{"compound": "rhombohedral Au2 Pd1 Zn2", "space_group": "R-3m, #166", "system": "P = 6 GPa", "method": "DFT (r2SCAN)", "cell length a [angstrom]": 4.271, "lattice parameter c [angstrom]": 14.11, "density [g cm⁻³]": 14.10, "mean nearest-neighbour (NN) spacing [angstrom]": 2.596, "shortest Au nearest-neighbour distance [angstrom]": 2.587, "d_max from Au to its first coordination shell [angstrom]": 3.223}